Calculated properties

1. Sr2CuSbI2 (space group R3m): r²SCAN+rVV10 heat of formation -1.34 eV/atom
2. tetragonal Li<sub>2</sub>HgO<sub>2</sub> (space group I4/mmm): r²SCAN heat of formation -1.36 eV/atom
3. LaV3O9 (space group P21/m): r²SCAN heat of formation -2.84 eV/atom
4. trigonal ScCd<sub>2</sub>In<sub>3</sub> (space group P-3m1): r²SCAN heat of formation -0.24 eV/atom
5. CuTi3O3 (space group Pm-3m): r²SCAN heat of formation -1.87 eV/atom
6. tetragonal Tl<sub>2</sub>SrCl<sub>4</sub> (space group P4/mmm): r²SCAN+rVV10 heat of formation -1.88 eV/atom
7. rock-salt LiBr (space group Fm-3m): r²SCAN heat of formation -1.74 eV/atom [measured: formation enthalpy = -1.82 eV/atom (NaCl type, 298 K)]
8. ThSi2-type YSi<sub>2</sub> (space group I4<sub>1</sub>/amd): GGA-PBEsol heat of formation -0.63 eV/atom
9. tetragonal Th<sub>2</sub>Pd<sub>2</sub>Se (space group I4/mmm): r²SCAN+rVV10 heat of formation -1.25 eV/atom
10. trigonal RbSeO<sub>2</sub>F (space group P3<sub>1</sub>): r²SCAN heat of formation -1.66 eV/atom
11. orthorhombic LiBa<sub>2</sub>GaO<sub>4</sub> (space group Cmc2<sub>1</sub>): r²SCAN heat of formation -2.53 eV/atom
12. tetragonal W<sub>2</sub>ReOs<sub>4</sub>SiB<sub>2</sub> (space group P4/mbm): r²SCAN heat of formation -0.25 eV/atom
13. orthorhombic La<sub>2</sub>AlSi<sub>2</sub> (space group Immm): GGA-PBEsol heat of formation -0.67 eV/atom
14. rhombohedral NaBe<sub>2</sub>(BO<sub>3</sub>)F<sub>2</sub> (space group R-3c): r²SCAN+rVV10 heat of formation -3.00 eV/atom
15. hexagonal Sc<sub>2</sub>Os<sub>3</sub>Si (space group P6<sub>3</sub>/mmc): r²SCAN heat of formation -0.55 eV/atom
16. trigonal Pd<sub>2</sub>GaAl<sub>2</sub> (space group P-3m1): GGA-PBE heat of formation -0.67 eV/atom